Computed values

## Mg2Si (P4/nmm), (100) surface, 8.3 Å film
r2SCAN+rVV10 results
average DOS within approximately ±0.2 eV of the Fermi level: 0.156 states/eV per atom

## ordered SrMg<sub>0.5</sub>Zn<sub>0.5</sub>(11-20) surface (#160), 7.1 Å film
r²SCAN results
average DOS within approximately ±0.2 eV of the Fermi level: 0.894 states/eV per atom

## MoTaSe<sub>4</sub> (#6), 2D slab, 3 layers
HSE12s results
average DOS within approximately ±0.2 eV of the Fermi level: 0.380 states/eV per atom

## Ru2CoAl3 (P4/mmm), (101) surface, 8.4 Å film
PBEsol results
remark: doubtful
average DOS within approximately ±0.2 eV of the Fermi level: 0.802 states/eV per atom

## AlPd<sub>3</sub>(101) surface (#140), 8.9 Å film
PBEsol results
average DOS within approximately ±0.2 eV of the Fermi level: 0.531 states/eV per atom

## W<sub>5</sub>V<sub>2</sub>(001) surface (#12), 13.7 Å film
HISS results
average DOS within approximately ±0.2 eV of the Fermi level: 0.491 states/eV per atom

## Sc2ZrN3 (Immm), (001) surface, 19.1 Å film
r²SCAN results
average DOS within approximately ±0.2 eV of the Fermi level: 0.241 states/eV per atom

## SnTi<sub>5</sub>, (100)-cut slab, about 8 Å thick, with Hf for the outermost Ti
BEEF-vdW results
average DOS within approximately ±0.2 eV of the Fermi level: 1.109 states/eV per atom

## Fe4Zn3 (I4/mmm)
HSE06 results
average DOS within approximately ±0.2 eV of the Fermi level: 0.358 states/eV per atom
near-E<sub>F</sub> spin polarization: -35.55 %
largest on-site spin moment: 2.955 Bohr magnetons

## GaNiPtSc(11-20) surface (#187), 8.3 Å film
r²SCAN results
average DOS within approximately ±0.2 eV of the Fermi level: 0.613 states/eV per atom

## Pt<sub>4</sub>Co<sub>3</sub>Fe<sub>2</sub>(001) surface (#12), 7.5 Å film
LDA results
average DOS within approximately ±0.2 eV of the Fermi level: 1.283 states/eV per atom
near-E<sub>F</sub> spin polarization: -59.91 %
largest on-site spin moment: 2.798 Bohr magnetons

## Bi<sub>2</sub>CuY(100) surface (#129), 9.0 Å film
r2SCAN+D3(BJ) results
average DOS within approximately ±0.2 eV of the Fermi level: 0.441 states/eV per atom

## CuAg<sub>5</sub>(010) surface (#38), 7.0 Å film
PBEsol results
average DOS within approximately ±0.2 eV of the Fermi level: 0.315 states/eV per atom

## Ni<sub>5</sub>Ti(010) surface (#65), 5.3 Å film
PBEsol results
average DOS within approximately ±0.2 eV of the Fermi level: 1.202 states/eV per atom

## Pt<sub>2</sub>LaSrP<sub>2</sub>(11-20) surface (#164), 6.2 Å film
HSE06 results
average DOS within approximately ±0.2 eV of the Fermi level: 0.555 states/eV per atom

## Al<sub>2</sub>GaCa, (001)-cut slab, about 11 Å thick (on the ordered crystal's own axes), with Sn for the outermost Al
LDA results
remark: doubtful
average DOS within approximately ±0.2 eV of the Fermi level: 0.384 states/eV per atom

## Sn<sub>2</sub>Pd<sub>3</sub>Sc<sub>2</sub>(11-20) surface (#160), 9.1 Å film
HSE06 results
average DOS within approximately ±0.2 eV of the Fermi level: 0.544 states/eV per atom

## CuRu<sub>4</sub>Nb<sub>3</sub>(100) surface (#139), 11.0 Å film
PBEsol results
average DOS within approximately ±0.2 eV of the Fermi level: 0.640 states/eV per atom

## Ru<sub>3</sub>Sc<sub>4</sub>Si, (110)-cut slab, about 9 Å thick (on the ordered crystal's own axes), with Ir for the outermost Ru
HSE06 results
remark: doubtful
average DOS within approximately ±0.2 eV of the Fermi level: 0.471 states/eV per atom

## InZn<sub>3</sub>, (001)-cut slab, about 8 Å thick, with Pb for the outermost In
HSE12s results
remark: doubtful
average DOS within approximately ±0.2 eV of the Fermi level: 0.178 states/eV per atom

## Co<sub>6</sub>LiGe<sub>6</sub>(10-11) surface (#191), 11.2 Å film
PBEsol results
average DOS within approximately ±0.2 eV of the Fermi level: 0.698 states/eV per atom

## ZrCd3 (Pm-3m), (111) surface, 10.0 Å film
r²SCAN results
remark: doubtful
average DOS within approximately ±0.2 eV of the Fermi level: 0.772 states/eV per atom

## InPtY<sub>2</sub> (#123)
optB88-vdW results
average DOS within approximately ±0.2 eV of the Fermi level: 0.657 states/eV per atom
⟨v<sub>F</sub>⟩: 4.537 10⁵ m/s

## Rh<sub>4</sub>Sc<sub>5</sub>La (#123)
r²SCAN results
remark: doubtful
average DOS within approximately ±0.2 eV of the Fermi level: 0.578 states/eV per atom

## AlAu(100) surface (#140), 13.1 Å film
r2SCAN+SOC results
average DOS within approximately ±0.2 eV of the Fermi level: 0.266 states/eV per atom

## AlCu<sub>3</sub>Ni<sub>4</sub>(100) surface (#139), 7.2 Å film
N12 results
average DOS within approximately ±0.2 eV of the Fermi level: 0.669 states/eV per atom

## Au3In, (001) film, about 10 Å thick
HSE06 results
remark: doubtful
average DOS within approximately ±0.2 eV of the Fermi level: 0.317 states/eV per atom

## Rh<sub>3</sub>Cr<sub>2</sub>(101) surface (#139), 7.8 Å film
PBEsol results
remark: doubtful
average DOS within approximately ±0.2 eV of the Fermi level: 1.296 states/eV per atom
near-E<sub>F</sub> spin polarization: 11.81 %
largest on-site spin moment: 1.756 Bohr magnetons

## Sn<sub>3</sub>PdBa(100) surface (#107), 7.3 Å film
HSE06 results
average DOS within approximately ±0.2 eV of the Fermi level: 0.365 states/eV per atom

## AlFe<sub>5</sub>Ti<sub>4</sub>(110) surface (#123), 8.2 Å film
PBEsol results
average DOS within approximately ±0.2 eV of the Fermi level: 0.935 states/eV per atom
near-E<sub>F</sub> spin polarization: -42.15 %
largest on-site spin moment: 1.486 Bohr magnetons

## ReMoS<sub>3</sub>Te (#6)
r²SCAN results
average DOS within approximately ±0.2 eV of the Fermi level: 0.585 states/eV per atom

## Ti2Ni3Si4 (P-3m1), (11-20) surface, 3.8 Å film
r²SCAN results
average DOS within approximately ±0.2 eV of the Fermi level: 0.721 states/eV per atom